Calculated properties

Task: estimate the r2SCAN result for the In₃P₂As(100) surface [C2] (6.3-Å-thick slab).
Answer: surface energy 0.71 J/m^2

Task: estimate the HSE06 result for the V₃P(110) surface [I4̄] (13.1-Å-thick slab) (remark: doubtful: it includes the strain energy of another functional's geometry).
Answer: surface energy 2.24 J/m^2

Q: What does r2SCAN+D3(BJ)-ATM give for the MgSc₂Se(112̄0) surface [R3̄m] (3.6-Å-thick slab)?
A: The D(E) averaged from about 0.2 eV below to about 0.2 eV above EF is 1.392 states/eV per atom.

Q: What does PBEsol give for SrMgZn₂ [R3̄m]?
A: The K0 is 36 GPa.

Measurements on bulk HgS (P3121) find a band gap of 2.1 eV (red form).
Q: What does r2SCAN+D3(BJ) give for the (110) surface of HgS [P42/mnm] (12.7 Å film)?
A: The calculated smallest direct gap is 0.795 eV.

Q: What does N12-SX give for the (100) surface of CsAgCdTe2 [I-4m2] (4.6 Å film)?
A: The IP is 4.56 eV.

Task: estimate the PBEsol result for the Hf₃SiN(110) surface [Cmcm] (12.9-Å-thick slab).
Answer: work function Φ 3.70 eV

Q: What does r2SCAN+rVV10 give for a neutral Se-on-S antisite (site 3 of 3) in Hf5S3Se5Te2 [P3m1] (45-atom cell)?
A: The D(E) averaged from about 0.4 eV below to about 0.4 eV above EF is 0.196 states/eV per atom.

Q: What does PBEsol give for P substituting for C (site 1 of 2) in Zr4NiC3 [P63/mmc] (1 in 18)?
A: The substitution energy is 0.07 eV.

Task: estimate the r2SCAN-L result for I substituting for Te (next to 1 Nb and 2 W) in NbW2MoTe8 [Pmm2] (1 in 16) (remark: doubtful: the average over energy may be far from the value at the Fermi level itself, and can even change the other way).
Answer: D(E) averaged from about 0.4 eV below to about 0.4 eV above EF 0.249 states/eV per atom

Q: What does GW (G0W0@r2SCAN) give for BaTiP₂S₈ [P3̄]?
A: The calculated widest band gap in the vicinity of the Fermi level is 1.889 eV and the calculated energy gap between occupied and unoccupied states is 1.889 eV.

Q: What does HSE06 give for Cs₂InCrI₃Cl₃ [Fmm2]?
A: The largest single-site spin moment (m_max) is 3.025 Bohr magnetons.

In experiments on undoped Al2O3 (hR10, R-3c), the band gap is 8.7 eV (ceramic, >99% purity).
Q: What does HSE06 give for a Fe dopant on an Al site in α-aluminium oxide [R3̄c] (sublattice concentration 1/16) (remark: doubtful: two programs disagree under PBEsol)?
A: The calculated widest band gap in the vicinity of the Fermi level is 4.110 eV, the calculated energy gap between occupied and unoccupied states is 4.110 eV, the total magnetic moment per cell is 5 Bohr magnetons and the largest single-site spin moment (m_max) is 4.212 Bohr magnetons.

Q: What does mBEEF give for the (110) surface of Hg2STe [I-42d] (4.4 Å film)?
A: The E_vac − E_CBM is 4.16 eV.

Q: What does MS-B86bl give for Hf4Zr2AlAs2 [Amm2]?
A: The atomic volume is 19.7 Å³ per atom.

Task: estimate the PBEsol result for WRhNi₆ [I4/mmm].
Answer: K0 251 GPa